tetragonal Ti₆C₂O (P4₂/mnm) by r2SCAN => plasma energy ħω_p 3.05 eV, root-mean-square Fermi velocity 2.96 ×10⁵ m/s, product of resistivity and mean free path 16.3 ×10⁻¹⁶ Ω m², ħω_p,min 2.75 eV, max. plasma freq. 3.57 eV, resistivity–mean free path product along the best axis 12.0 ×10⁻¹⁶ Ω m²
monoclinic ScYC (C2/m) by r2SCAN+rVV10 => plasma energy ħω_p 2.29 eV, root-mean-square Fermi velocity 2.98 ×10⁵ m/s, product of resistivity and mean free path 28.7 ×10⁻¹⁶ Ω m², ħω_p,min 1.39 eV, max. plasma freq. 2.75 eV, resistivity–mean free path product along the best axis 19.9 ×10⁻¹⁶ Ω m²
Co6NiAs4 (P-6m2) by r2SCAN => plasma energy ħω_p 2.35 eV, root-mean-square Fermi velocity 2.36 ×10⁵ m/s, product of resistivity and mean free path 23.6 ×10⁻¹⁶ Ω m², ħω_p,min 2.15 eV, max. plasma freq. 2.70 eV, resistivity–mean free path product along the best axis 16.4 ×10⁻¹⁶ Ω m²
monoclinic Al₃PdCa₃ (C2/m) by r2SCAN => plasma energy ħω_p 3.58 eV, root-mean-square Fermi velocity 4.78 ×10⁵ m/s, product of resistivity and mean free path 20.4 ×10⁻¹⁶ Ω m², ħω_p,min 2.18 eV, max. plasma freq. 5.25 eV, resistivity–mean free path product along the best axis 10.5 ×10⁻¹⁶ Ω m²
VFe2Pd5 (Pbam) by r2SCAN => plasma energy ħω_p 3.79 eV, root-mean-square Fermi velocity 3.42 ×10⁵ m/s, product of resistivity and mean free path 15.4 ×10⁻¹⁶ Ω m², ħω_p,min 3.32 eV, max. plasma freq. 4.33 eV, resistivity–mean free path product along the best axis 13.2 ×10⁻¹⁶ Ω m²
orthorhombic Rh₂Ca₂Ge (Fdd2) by r2SCAN => plasma energy ħω_p 2.80 eV, root-mean-square Fermi velocity 3.99 ×10⁵ m/s, product of resistivity and mean free path 26.3 ×10⁻¹⁶ Ω m², ħω_p,min 2.05 eV, max. plasma freq. 3.82 eV, resistivity–mean free path product along the best axis 15.2 ×10⁻¹⁶ Ω m²
cubic NiCo₇ (Fm3̄m) by r2SCAN => plasma energy ħω_p 7.23 eV, root-mean-square Fermi velocity 5.27 ×10⁵ m/s, product of resistivity and mean free path 7.36 ×10⁻¹⁶ Ω m², transport spin polarisation 64 %
monoclinic In₃Nb₄Ti₂C₃ (C2/c) by r2SCAN => plasma energy ħω_p 3.14 eV, root-mean-square Fermi velocity 4.05 ×10⁵ m/s, product of resistivity and mean free path 22.4 ×10⁻¹⁶ Ω m², ħω_p,min 2.33 eV, max. plasma freq. 3.48 eV, resistivity–mean free path product along the best axis 18.8 ×10⁻¹⁶ Ω m²